According to r2SCAN on HSE06 geometries, palladium replacing gallium in As1 Ga1 (charge -1, spin 1, about C3v symmetry, nucleus: As with 4 Ga at 2.45 to 2.47 Å, 6.18 Å from the atom with the most spin, mean of 6 alike) (remark: the ground state is unsure; sensitive to the k-mesh; the isotropic part lacks core polarization; in a test radical the isotropic part was over 25% off the all-electron value) has an A_iso(⁷⁵As) of 23.3 MHz and a ⁷⁵As anisotropic hyperfine constant b (A∥ = a + 2b) of 6.37 MHz.